| Compound | Symmetry | Functional | Refractive index at 589 nm in a direction 34° from the a axis | Refractive index n for 589 nm light polarised at 35° to the c axis | b-axis refractive index at 589 nm |
|---|---|---|---|---|---|
| NaSr2SbBr8 | P2/m, No. 10 | r2SCAN+rVV10 shifted to the HSE06 gap | 2.04 | 2.05 | 2.07 |